First-principles data

r²SCAN+rVV10 gives Ag14Mn2Te9 in #2 a ΔE_hull of 51 meV per atom, an E_coh of 3.06 eV atom⁻¹, a crystal density of 7.31 g/cm³ and an E_form (SOC) of -0.101 eV atom⁻¹.
r²SCAN gives Nb4C2AsS in #187 a principal component of the electric field gradient at the carbon site of 0.38 ×10²¹ V/m², a η_Q(C) of 0.00, a principal component of the electric field gradient at the arsenic site of -3.73 ×10²¹ V/m², a η_Q(As) of 0.00, a magnitude of C_Q(As) of 28.1 MHz and a position of the highest-frequency peak in the arsenic NQR spectrum of 14.0 MHz.
r²SCAN+rVV10 predicts that CaEuTe2 in #166 has an orbital-resolved DOS at E_F for Ca 3d (eV⁻¹ per Ca atom) of 0.006, an orbital-resolved DOS at E_F for Eu 5d (eV⁻¹ per Eu atom) of 0.008, an orbital-resolved DOS at E_F for Eu 4f (eV⁻¹ per Eu atom) of 0.40, an orbital-resolved DOS at E_F for Te 5s (eV⁻¹ per Te atom) of 0.00 and an orbital-resolved DOS at E_F for Te 5p (eV⁻¹ per Te atom) of 0.006.
r²SCAN+rVV10 predicts that Li2HgGeSe4 in I-42m has an electron DOS mass m_de of 0.17 m₀, a conduction band effective density of states N_c at 300 K of 1.7e+18 cm^-3, an energy separation between the two lowest conduction bands of 1.83 eV, a m_h of 0.97 m₀, a DOS effective mass m*_DOS (holes) of 2.5 m₀ and a N_V (300 K) of 1e+20 cm^-3.
r²SCAN+rVV10 gives SbOF3 in #74 a mean Bader charge on antimony atoms of 3.21 e, a mean Bader charge on oxygen atoms of -1.12 e and a mean Bader charge on fluorine atoms of -0.69 e.
r²SCAN gives BaLaPd2Sn4 in #38 a lightness in the CIE L*a*b* color space of 74, a CIE 1976 a* coordinate of -1, a yellowness (b*) of 2 and a CIE 1976 a,b chroma of 2.
HSE predicts that SrCa3S4 in #123 has a calculated minimum direct band gap of 3.42 eV and a calculated band gap in the presence of spin-orbit coupling of 3.39 eV.
r²SCAN gives ScMn2Sn2 in I4/mmm a number of 5p electrons per tin atom in filled states of 3.4 and a centre of gravity of the occupied Sn 5p states with respect to the Fermi energy of -3.20 eV.